Computed values

compound, functional, remark, Ta-C distance in the transition state (breaking bond) [Å], magnitude of the transition state's imaginary frequency (rigid slab) [cm-1], net Bader charge on the adsorbate in the transition state [e], zero-point correction to the forward barrier [eV]
reaction TaCpN(CO)* → TaCpN* + CO* on N-terminated ε-TaN(10-11), rev-vdW-DF2, -, 3.38, 185, -1.10, -0.04
"surface reaction Ta(CH3)3Cl2_ads → Ta(CH3)2Cl2_ads + CH3_ads on Al3Ta(110), Al termination", rev-vdW-DF2, DFT didn't follow the whole path, 2.34, 44, -0.98, 0.01